With WC, we obtain for CoCu (No. 156) (on the lattice of CoAl) a magnetization M of 0.85 μB/atom.
Calculations on Sr3ZrSn2O9 (Cmmm) (+1% biaxial strain in the (010) plane) with GGA-PBEsol yield a unit-cell parameter a of 5.827 Å, a cell parameter along the b axis of 17.19 Å, a c-axis lattice parameter of 4.143 Å, a density of 5.887 g/cm³, an average nearest-neighbour interatomic distance of 2.200 Å and a d<sub>min</sub>(Sr–first shell) of 2.790 Å.
Calculations on Ga<sub>4</sub>S<sub>3</sub>Te<sub>3</sub> (No. 71) with MACE-MPA-0 (machine-learned potential) (remark: doubtful: it relaxed to a cell whose proportions differ from the given one's by over 8%; without LO-TO splitting) yield an ω<sub>max</sub>(Γ) of 192 1/cm.
Calculations on Ca<sub>3</sub>MnAl<sub>9</sub>Si<sub>5</sub> (No. 189) with GGA-PBE yield a heat of formation of -0.23 eV/atom.
Calculations on HgZnS<sub>2</sub> (No. 3) (-1.2% uniaxial strain along [001]) with GGA-PBEsol yield a unit-cell parameter a of 6.846 Å, a cell parameter along the b axis of 3.912 Å, a c-axis lattice parameter of 8.847 Å, a density of 6.940 g/cm³, an average nearest-neighbour interatomic distance of 2.376 Å and a d<sub>min</sub>(S–first shell) of 2.291 Å.
Calculations on NaBiO2 (R-3m) with GGA-PBEsol yield a directionally averaged hole effective mass (harmonic mean) of 2.533 m_0.
Calculations on Mg4ZnO5 (Immm) with LDA yield a Debye characteristic temperature from elastic data of 828.7 K.
With rigid-ion Morse (force field), we obtain for Li<sub>4</sub>SiGeO<sub>6</sub> (No. 8) (+2.4% uniaxial strain along [001], other dimensions held) an energy relative to the unstrained structure of 2.427 meV/atom and a uniaxial stress (tension positive) of 2.997 GPa.
With GGA-PBE, we obtain for BaMn2Sb2 (I4/mmm) (+1.2% uniaxial strain along [110]) (remark: not the ground state) a magnetization M of 1.48 μB/atom.
Calculations on Ge<sub>7</sub>S<sub>2</sub>Se<sub>5</sub> (No. 12) with PET-MAD-S 1.6 (machine-learned potential) (remark: without LO-TO splitting) yield an ω<sub>max</sub>(Γ) of 206 1/cm.
With PET-MAD-S 1.6 (machine-learned potential), we obtain for YAlInN<sub>3</sub> (No. 156) a heat of formation of -0.98 eV/atom.
With r²SCAN, we obtain for CuAlTi<sub>2</sub>O<sub>6</sub> (No. 146) (-1.5% biaxial strain in the (0001) plane) a calculated minimum direct band gap of 1.137 eV.